HSE06 predicts that a vacancy of B in h-BN in P63/mmc (at the measured lattice, charge -2, spin 1/2, about Cs symmetry, nucleus: B with 3 N at 1.43 to 1.45 Å, 3.78 Å from the atom with the most spin, mean of 2 alike) has a quadrupole coupling eQVzz/h of ¹¹B of 3.70 MHz, a field-gradient asymmetry η of 0.10, a net spin on the atom (in its Voronoi cell) of 0.002 electrons and a net p spin on the atom (in its PAW sphere) of 0.001 electrons.